Calculated properties

crystal & symmetry & system & method & remark & result \\
\hline
MgTi2Pt2 (100) surface & P4/mbm, no. 127 & 11.3 Å film & DFT (r2SCAN) & - & electronic density of states near the Fermi level (within about 0.2 eV) 0.957 states/eV per atom \\
Sc2ZrN3 (10-10) surface & P-3m1, no. 164 & 11.0 Å film & DFT-PBEsol & - & electronic density of states near the Fermi level (within about 0.2 eV) 0.273 states/eV per atom \\
Sc4RhInGa2 & R-3m & (11-20) surface, 4.7 Å film & hybrid DFT (HSE06) & - & electronic density of states near the Fermi level (within about 0.2 eV) 0.663 states/eV per atom \\
NbNi2 & P63/mmc & (10-10) surface, 12.3 Å film & hybrid DFT (HSE06) & - & electronic density of states near the Fermi level (within about 0.2 eV) 0.747 states/eV per atom \\
LaPt & - & (110) film, about 13 Å thick, with Sc for the outermost La & DFT (r2SCAN) & - & electronic density of states near the Fermi level (within about 0.2 eV) 0.560 states/eV per atom \\
HfTi2Te6 & P-31m, no. 162 & - & rVV10 & - & electronic density of states near the Fermi level (within about 0.2 eV) 0.503 states/eV per atom; isotropic shear modulus μ (Hill approximation) 19.14 GPa; Hill Young's modulus EH 47.99 GPa; elastic stiffness coefficient c11 73.53 GPa; elastic stiffness coefficient c12 20.11 GPa; elastic stiffness coefficient c13 17.09 GPa \\
NbW & - & (111) film, about 7 Å thick & AM05 & - & electronic density of states near the Fermi level (within about 0.2 eV) 1.057 states/eV per atom \\
FeCo2Ni2 (11-20) surface & R3m, no. 160 & 3.7 Å film & DFT (r2SCAN) & - & electronic density of states near the Fermi level (within about 0.2 eV) 0.905 states/eV per atom; maximum atom-resolved spin moment 3.171 Bohr magnetons \\
In2AlPAs2 & P-3m1, no. 164 & - & rev-vdW-DF2 & - & electronic density of states near the Fermi level (within about 0.2 eV) 0.505 states/eV per atom \\
Ta2Pt (001) surface & I4/mmm, no. 139 & 12.7 Å film & DFT-PBEsol & - & electronic density of states near the Fermi level (within about 0.2 eV) 1.052 states/eV per atom \\
ThCr2Si2-type BaRh2As2 & I4/mmm & - & DFT (r2SCAN) & - & electronic density of states near the Fermi level (within about 0.2 eV) 0.664 states/eV per atom \\
MnCoGa (100) surface & I4mm, no. 107 & 7.4 Å film & DFT (r2SCAN) & - & electronic density of states near the Fermi level (within about 0.2 eV) 0.384 states/eV per atom; DOS spin polarization near EF 6.63 %; maximum atom-resolved spin moment 4.021 Bohr magnetons \\
Sc3Pt2Ga3 & P-62m, no. 189 & - & mTASK & - & electronic density of states near the Fermi level (within about 0.2 eV) 0.464 states/eV per atom \\
BaNd2CoO5 (100) surface & Immm, no. 71 & 3.7 Å film & PBEsol+SOC & - & electronic density of states near the Fermi level (within about 0.2 eV) 1.143 states/eV per atom; maximum atom-resolved spin moment 2.733 Bohr magnetons; magnitude of the largest atomic orbital magnetic moment 1.887 Bohr magnetons \\
Sr2Ag2Ge (010) surface & C2/c, no. 15 & 8.9 Å film & hybrid DFT (HSE06) & - & electronic density of states near the Fermi level (within about 0.2 eV) 0.360 states/eV per atom \\
La2Ni & C2/m, no. 12 & - & DFT (r2SCAN) & doubtful: it relaxed to a cell whose proportions differ from the given one's by over 8% & electronic density of states near the Fermi level (within about 0.2 eV) 1.055 states/eV per atom; isotropic shear modulus μ (Hill approximation) 12.13 GPa; Hill Young's modulus EH 32.06 GPa; νH 0.322; aggregate compressional wave velocity VP 2.638 km s⁻¹; transverse acoustic velocity vT in polycrystalline form 1.352 km s⁻¹ \\
TiNb3C3 (11-20) surface & R3m, no. 160 & 7.7 Å film & DFT-PBEsol & - & electronic density of states near the Fermi level (within about 0.2 eV) 0.694 states/eV per atom \\
ScPd2In7 & I4/mmm & - & DFT (r2SCAN) & - & electronic density of states near the Fermi level (within about 0.2 eV) 0.297 states/eV per atom \\
Ti2NbPd8 & C2/m & (001) surface, 18.0 Å film & hybrid DFT (HSE06) & - & electronic density of states near the Fermi level (within about 0.2 eV) 0.426 states/eV per atom \\
HfFeGe & I4/mmm & - & mBEEF & - & electronic density of states near the Fermi level (within about 0.2 eV) 0.446 states/eV per atom; DOS spin polarization near EF 11.33 %; maximum atom-resolved spin moment 1.967 Bohr magnetons \\
eta-TiNi3 (0001) surface & - & 18.5 Å film & DFT (r2SCAN) & - & electronic density of states near the Fermi level (within about 0.2 eV) 0.426 states/eV per atom \\
Mg4In4Sn & I4/mmm, no. 139 & - & DFT (r2SCAN) & - & electronic density of states near the Fermi level (within about 0.2 eV) 0.406 states/eV per atom \\
Y2GeSb (001) surface & Cmcm, no. 63 & 6.1 Å film & SG4 & - & electronic density of states near the Fermi level (within about 0.2 eV) 0.642 states/eV per atom \\
Zr2AsN (110) surface & P4/mmm, no. 123 & 7.6 Å film & rev-vdW-DF2 & doubtful & electronic density of states near the Fermi level (within about 0.2 eV) 0.515 states/eV per atom \\
TaIrRh (10-10) surface & P63/mmc, no. 194 & 7.6 Å film & DFT (r2SCAN) & - & electronic density of states near the Fermi level (within about 0.2 eV) 0.662 states/eV per atom \\
SrPdIn (001) surface & Pnma, no. 62 & 12.7 Å film & DFT-PBEsol & - & electronic density of states near the Fermi level (within about 0.2 eV) 0.616 states/eV per atom \\
LaRhBN & P4/nmm & (001) surface, 14.9 Å film & MS0 & - & electronic density of states near the Fermi level (within about 0.2 eV) 0.227 states/eV per atom \\
Pt2ZnGa2 & P4/mbm, no. 127 & - & hybrid DFT (HSE06) & - & electronic density of states near the Fermi level (within about 0.2 eV) 0.154 states/eV per atom \\
Zr2VN2 (110) surface & C2/m, no. 12 & 8.2 Å film & DFT (LDA) & - & electronic density of states near the Fermi level (within about 0.2 eV) 0.646 states/eV per atom \\
OsOF3 & Cmcm, no. 63 & sheet, 2 layers & r2SCAN+D3(BJ) & doubtful & electronic density of states near the Fermi level (within about 0.2 eV) 0.143 states/eV per atom \\
VW2 & I4/mmm & (001) surface, 18.5 Å film & DFT-PBEsol & - & electronic density of states near the Fermi level (within about 0.2 eV) 0.940 states/eV per atom \\
Ti2CoAl (11-20) surface & R3m, no. 160 & 4.3 Å film & DFT (r2SCAN) & - & electronic density of states near the Fermi level (within about 0.2 eV) 0.713 states/eV per atom; DOS spin polarization near EF -0.75 %; maximum atom-resolved spin moment 1.560 Bohr magnetons \\